First-principles data

- MoCuAl2 (P4/mmm), Mo_{Cu}^{0}, simulation box of 32 atoms: HISS density of states within about 0.4 eV of the Fermi energy 0.226 states/eV per atom, spin polarisation in the vicinity of the Fermi level 1.43 %, largest atomic spin magnetic moment 1.267 μB
- Hf4InC2As (P-6m2): DFT (r2SCAN) cell parameter a 3.369 Å, length of lattice vector c 13.62 Å
- TiWCu (P4/nmm): DFT (r2SCAN) density of states within about 0.2 eV of the Fermi energy 0.480 states/eV per atom
- Mg2Zr2Ti (I4/mmm): DFT-PBEsol (remark: without LO-TO splitting) maximum zone-center phonon frequency (no LO-TO splitting) 256 cm⁻¹
- vanadium disulfide (Cmce), two-dimensional crystal, 3L: rev-vdW-DF2 net magnetic moment μ 0.3 μB/atom
- FeIrCo4(110) (Pmmm), 8.2 Å slab: OFR2 (remark: not the ground state) net magnetic moment μ 1.6 μB/atom
- TiMo3Si2C6 (P3m1), N_{C} (site 5 of 6), site fraction 1/24: DFT (r2SCAN) (remark: doubtful: the cells may differ in a second way, such as a distortion that only some of them made, so their differences needn't come from the stated change) density of states within about 0.4 eV of the Fermi energy 0.397 states/eV per atom
- Nb2Ti3C5(100) (C2/m), 17.8 Å slab: hybrid DFT (HSE06) density of states within about 0.2 eV of the Fermi energy 0.214 states/eV per atom
- La2ZnGa2 (C2/m): DFT-PBEsol volume per atom 24 Å3/atom
- Sn5As4P(100) (I4/mmm), 6.0 Å slab: DFT-PBEsol (remark: doubtful: the cell's symmetry or starting geometry may have kept it from a lower structure) specific surface energy 0.7 J m-2
- Cd3ZnSe2Te2 (R3m): hybrid DFT (HSE06) computed largest gap near EF 1.099 eV, computed E_gap (HOMO-LUMO) 1.099 eV
- SnSi6 (C2/m), H_{i}^{0}, supercell of 42 atoms, under silicon-rich conditions: r²SCAN+SOC (remark: doubtful: it includes the strain energy of another functional's geometry) formation energy E_f 1.6 eV
- Sc2IrCo (P4/mmm), neutral Sc vacancy, 32-atom cell: DFT-PBEsol (remark: doubtful) net spin magnetization integrated over the cell 0.000 μB
- Mg2AgAlSe4(100) (I-42m), 8.9 Å slab: hybrid DFT (HSE06) computed bandgap 2.1 eV
- MgSc2Sn2 (P4/mbm), Vac_{Mg}^{0}, 30-atom simulation cell, with respect to the elemental phases: WC (remark: doubtful: it includes the strain energy of another functional's geometry) formation energy E_f 1.4 eV
- In2Al3PAs4 (I-4m2), Sb substituting for As (site 1 of 2), 1 in 12: RS-DDH+SOC computed largest gap near EF 1.419 eV, computed E_gap (HOMO-LUMO) 1.419 eV